Calculated properties

| compound | case | functional | remark | activation barrier relative to the adsorbed reactant [eV] | reverse activation barrier from the separately adsorbed products [eV] |
|---|---|---|---|---|---|
| N₂H₄* decomposition to NH₂NH* and H* on the (211) face of iridium carrying 1.6 acetylacetonate groups per square nanometer | 1.82 nm² cell, acac: acetylacetonate | r2SCAN+rVV10//rev-vdW-DF2 | the same calculation in rev-vdW-DF2 missed its lab check on clean surfaces' barriers; the layer rearranges into a higher form than its reference, and a lower one may exist; the layer has a lower arrangement that the search missed; the layer rearranges into a lower form than its reference; the search may have missed a lower arrangement of the layer | 0.76 | 1.12 |